compound & space group & theory & V/N [Å3/atom] \\
\hline
orthorhombic MgRuIn & Pmmm, no. 47 & PET-OMat-S (machine-learned potential) & 21.0 \\